First-principles data

According to HSE06-D3(BJ)//r2SCAN+rVV10, the reaction PH3(g) → PH2* + H* (dissociative adsorption) at the two atoms of one dimer (bare Si and bare Si) on clean Si(001)-(2×1) (2.36 nm² slab cell) (remark: r2SCAN+rVV10 missed its lab check on barriers) has an activation barrier (from the adsorbed state) of 0.79 eV, a transition-state energy (relative to the separated reactants) of -0.63 eV and a reverse barrier of 1.79 eV.
According to r2SCAN+rVV10, the reaction AlCl3 → AlCl2* + Cl* (dissociative adsorption) on bare Ru(0001) surface (1.01 nm² slab cell) (remark: this method missed its lab check on barriers; a barrierless path may exist) has an activation barrier (from the adsorbed state) of 0.03 eV, a transition-state energy (relative to the separated reactants) of -2.60 eV and a reverse barrier of 0.31 eV.
At the r2SCAN+rVV10 level, the reaction acetone → C3H6O* (in which the surface's O-Si bond parts) on OH-terminated amorphous SiO₂ (4.1 OH nm⁻²) (lateral cell area: 1.45 nm²) (remark: this method missed its lab check on barriers; one patch of a glass that a learned potential made; the slab has a lower form) shows an activation barrier (from the adsorbed state) of 1.97 eV and a transition-state energy (relative to the separated reactants) of 0.81 eV.
According to r2SCAN on r2SCAN+rVV10 geometries, the reaction Si-O + HF → Si-F + H-O of one molecule with one Si-O bond in non-crystalline Zn₂SiO₄ (at the bond site of the lowest-energy saddle point identified) (remark: barely checked against measurements; a learned potential made the glass; probably about 0.2 eV too low, to judge by coupled cluster on molecules; the search is unsure in glasses with a metal; the molecule may have easier ways to react; a higher saddle may lie on the way; the molecule is no longer intact at the start) has an activation barrier (from the molecule's lowest state beside the bond) of 0.64 eV.
According to HSE06-D3(BJ)//r2SCAN+rVV10, the reaction SiH4(g) → SiH3* + H* (dissociative adsorption; SiH3 goes to the P atom and H to the Ga atom) at the two atoms of one dimer (bare Ga and bare P) on adsorbate-free GaP(001) in the 2×4 mixed-dimer structure (2.36 nm² slab cell) (remark: r2SCAN+rVV10 missed its lab check on barriers) has an activation barrier (from the adsorbed state) of 0.58 eV, a transition-state energy (relative to the separated reactants) of 0.28 eV, a reverse barrier of 1.31 eV and an overall barrier (largest rise from any state to a later one) of 0.58 eV.
At the RPBE//r2SCAN+rVV10 level, the reaction SiH2Cl* + H* → SiH2* + HCl(g) (elimination from an adsorbed fragment; the group's Cl leaves with the other site's H) at neighbouring atoms of two dimers in one row (Ge-SiH2Cl and Ge-H) on otherwise H-covered Ge(001)-2×1 (2.56 nm² cell) (remark: not checked against measurements) shows an activation barrier (from the start of the path) of 2.38 eV.
At the HSE06-D3(BJ)//r2SCAN+rVV10 level, the reaction TiCl4 → TiCl3* + Cl* (with one of the surface's OH pulled off it and onto the Ti, so that the unit has no bond to the surface) on Cu₂O(100) with 5.6 bridging OH/nm² (model of native copper oxide) (lateral cell area: 1.43 nm²) (remark: r2SCAN+rVV10 missed its lab check on barriers; includes a rearrangement of the surface) shows an activation barrier (from the adsorbed state) of -0.02 eV.
According to optB88-vdW//r2SCAN+rVV10, the reaction C2F3O2* + H2 → CF3COOH + H* at a full inhibitor layer of CF3COOH (bound by CF3COOH + OH* → C2O2F3* + H2O; 3.6 per nm²) on OH-terminated amorphous Al₂O₃ (7.2 OH nm⁻²) (lateral cell area: 1.11 nm²) (remark: r2SCAN+rVV10 missed its lab check on layers' densities and losses; one patch of a glass that a learned potential made; the slab has a lower form) has an activation barrier (from the adsorbed state) of 1.99 eV, a transition-state energy (relative to the separated reactants) of 1.84 eV, a reaction energy (from the separated reactants to the adsorbed products) of 1.21 eV, a reaction energy (from the separated reactants to the separated products) of 2.18 eV and a desorption energy of the gaseous product of 0.97 eV.
At the RPBE//r2SCAN+rVV10 level, the reaction HfCpCl3 → C5H4Cl3Hf* + H* (by C-H scission, with the H going to the surface's N; HfCpCl3 = trichloro(cyclopentadienyl)hafnium) on bare TiN(100) slab (lateral cell area: 1.16 nm²) (remark: r2SCAN+rVV10 missed its lab check on barriers) shows an activation barrier (from the adsorbed state) of 1.16 eV and a transition-state energy (relative to the separated reactants) of 1.01 eV.
According to RPBE//r2SCAN+rVV10, the reaction PH3(g) → PH2* + H* (dissociative adsorption; PH2 goes to the Ge atom and H to the Sn atom) at neighbouring atoms of two dimers in one row (bare Ge and bare Sn) on clean Ge(001)-(2×1) (2.56 nm² slab cell) (remark: r2SCAN+rVV10 missed its lab check on barriers) has an activation barrier (from the adsorbed state) of 0.86 eV, a transition-state energy (relative to the separated reactants) of 0.48 eV and a reverse barrier of 0.70 eV.
According to ωB97M-V//r2SCAN+rVV10, the reaction O-H* + ZrCp(NMe2)3 → O-Zr(C5H5)(NMe2)2* + HNMe2 (first ligand exchange) on amorphous HfO₂ with a surface OH concentration of 6.7 per nm² (1.19 nm² slab cell) (remark: r2SCAN+rVV10 missed its lab check on barriers; a barrierless path may exist; one patch of a glass that a learned potential made) has an activation barrier (from the adsorbed state) of 0.24 eV and a transition-state energy (relative to the separated reactants) of -1.41 eV.
At the rev-vdW-DF2//r2SCAN+rVV10 level, the etch step (*Ge)(*GeH)(*Si)Si(OH) + HF(g) → (*GeH)(*Si)SiF(OH) + *GeH (HF breaking the Si-Ge back bond) on Si₀.₅Ge₀.₅(100) with Si–OH and Ge–H on every dimer, alternating between the two sides of the row (initial d(Si–O) = 1.66 Å, d(Si–Si) = 2.36 Å, d(Si–Ge) = 2.39 and 2.47 Å at the reacting Si, 2.39 Å bond cleaved, 1.22 nm² supercell) (remark: r2SCAN+rVV10 missed its lab check on barriers; one random arrangement of the alloy) shows an activation barrier (from the adsorbed state) of 1.61 eV, a transition-state energy (relative to the separated reactants) of 0.93 eV and a reverse barrier of 1.55 eV.
At the r2SCAN+rVV10 level, the reaction O-H* + SnMe4 → O-SnMe3* + CH4 (first ligand exchange) on hydroxylated wurtzite ZnO(0001), with 5.6 bridging OH per nm² (1.08 nm² cell) (remark: this method missed its lab check on barriers; the polar slab has an unscreened field) shows an activation barrier (from the adsorbed state) of 0.61 eV, a transition-state energy (relative to the separated reactants) of -0.04 eV, a reverse barrier (from the adsorbed products) of 1.23 eV and an overall barrier (largest rise from any state to a later one, desorption included) of 0.61 eV.
According to HSE06-D3(BJ)//r2SCAN+rVV10, the etch step (*C)3SiH + HF(g) → (*C)3SiF + H2(g) (HF replacing H) on 4H-SiC(0001) with a monolayer of H (one on each outermost Si atom) (periodic slab with a lateral area of 0.98 nm²) (remark: r2SCAN+rVV10 missed its lab check on barriers; on the hexagonally stacked one of this polytype's two terraces) has an activation barrier (from the adsorbed state) of 1.62 eV, a transition-state energy (relative to the separated reactants) of 1.50 eV and a reverse barrier (from the adsorbed products) of 2.73 eV.
According to PBE0-D3(BJ) on r2SCAN+rVV10 geometries, the reaction Si-CH3 + H2S → Si-SH + CH4 of one molecule with one Si-CH3 bond in amorphous organosilicate dielectric (SiCOH) averaging 0.67 methyl groups per silicon atom (simulated as Si₂₇C₁₈O₄₅H₅₄) (at the bond site of the lowest-energy saddle point identified) (remark: barely checked against measurements; the glass is a bond-switching model; probably about 0.2 eV too low, to judge by coupled cluster on molecules) has an activation barrier (from the molecule's lowest state beside the bond) of 2.24 eV.
At the ωB97M-V//r2SCAN+rVV10 level, the reaction O-H* + Hf(NMe2)4 → O-Hf(NMe2)3* + HNMe2 (first ligand exchange) on GaAs(110), with one OH on each top Ga and one H on each top As (1.35 nm² cell) (remark: r2SCAN+rVV10 missed its lab check on barriers; a barrierless path may exist; a lower path may exist) shows an activation barrier (from the adsorbed state) of 0.05 eV, a transition-state energy (relative to the separated reactants) of -1.17 eV, a reverse barrier (from the adsorbed products) of 0.96 eV and an overall barrier (largest rise from any state to a later one, desorption included) of 0.72 eV.
At the ωB97M-V//r2SCAN+rVV10 level, the reaction NH3(g) + CH3* → NH2* + CH4(g) (exchange with a surface group; the molecule's H atom bonds to the surface group's C atom, and the rest of the molecule stays on the surface) at a surface Ga atom on otherwise clean GaN(10-10), strained by −3.0% in its plane (a neighbouring N bears H, 1.24 nm² cell) (remark: not checked against measurements) shows an activation barrier (from the adsorbed state) of 1.75 eV, a transition-state energy (relative to the separated reactants) of 0.01 eV and a reverse barrier (from the adsorbed products) of 1.03 eV.
At the HSE06-D3(BJ)//r2SCAN+rVV10 level, the reaction Bi (adatom) + P (top layer) → Bi (top layer) + P (adatom) (an adatom's exchange into the top layer) on clean InP (110) facet (1.47 nm² slab cell) (remark: not checked against measurements; a lower path may exist) shows an activation barrier of 1.46 eV and a reverse barrier of 0.90 eV.
According to optB88-vdW//r2SCAN+rVV10, the reaction aniline → aniline* (which only swaps a proton with the surface) on amorphous TiO2 with 4.1 OH per nm² (1.46 nm² cell) (remark: r2SCAN+rVV10 missed its lab check on barriers; one patch of a glass that a learned potential made; the saddle may be that of another motion; the step only swaps a proton, and leaves the molecule whole) has an activation barrier (from the adsorbed state) of 1.22 eV and a transition-state energy (relative to the separated reactants) of -0.14 eV.
At the ωB97M-V//r2SCAN+rVV10 level, the reaction ZrCp(NMe2)3 → ZrC11H23N3* (in which the surface's N-Si bond parts; ZrCp(NMe2)3 = (cyclopentadienyl)tris(dimethylamido)zirconium) on amorphous Si₃N₄ surface with 4.3 NH₂ nm⁻² and 4.3 NH nm⁻² (lateral cell area: 1.16 nm²) (remark: r2SCAN+rVV10 missed its lab check on barriers; its edge-sharing tetrahedra may be unusually reactive; one patch of a glass that a learned potential made; the slab has a lower form) shows an activation barrier (from the adsorbed state) of 1.60 eV and a transition-state energy (relative to the separated reactants) of 0.39 eV.
According to r2SCAN on r2SCAN+rVV10 geometries, the reaction Al-O + NH3 → Al-NH2 + H-O of one molecule with one Al-O bond in amorphous HfAl2O5 (at one 1.8 Å bond picked for a low transition state, with the attacked Al bonded to 4 O, and the leaving O to 3 Al at angles of 120° and 131° to the bond) (remark: barely checked against measurements; a learned potential made the glass; other bonds change too; probably about 0.2 eV too low, to judge by coupled cluster on molecules; the search is unsure in glasses with a metal; includes the molecule's move from another atom, where it may react more easily) has an activation barrier (from the molecule's lowest state beside the bond) of 0.32 eV.
According to RPBE//r2SCAN+rVV10, the reaction O-H* + AlMe2Cl → O-AlMeCl* + CH4 (first ligand exchange) on hydroxylated hexagonal-phase La₂O₃ (0001) (OH coverage = 10.0 nm⁻²) (1.20 nm² slab cell) (remark: r2SCAN+rVV10 missed its lab check on barriers; a higher saddle may lie on the way; a lower path may exist) has an activation barrier (from the adsorbed state) of 1.09 eV, a transition-state energy (relative to the separated reactants) of -0.46 eV and a reverse barrier (from the adsorbed products) of 2.18 eV.
At the r2SCAN+rVV10 level, the reaction Ru(dmpd)2 → Ru(dmpd)* + dmpd* (Ru(dmpd)2 = bis(2,4-dimethylpentadienyl)ruthenium) on amorphous MoO₃ with 4.1 OH/nm² (model of the native oxide on Mo) (lateral cell area: 1.46 nm²) (remark: this method missed its lab check on barriers; a structure isn't fully relaxed; from a constrained structure, not a true saddle; includes a surface proton's move; its electronic state is in doubt; one patch of a glass that a learned potential made) shows an activation barrier (from the adsorbed state) of 2.49 eV.
According to rev-vdW-DF2//r2SCAN+rVV10, the reaction O-H* + MoOCl4 → O-MoCl4(OH)* on amorphous Ta2O5 with 4.7 OH per nm² (1.27 nm² cell) (remark: r2SCAN+rVV10 missed its lab check on barriers; includes a surface proton's move; one patch of a glass that a learned potential made; the slab has a lower form) has an activation barrier (from the adsorbed state) of 0.74 eV.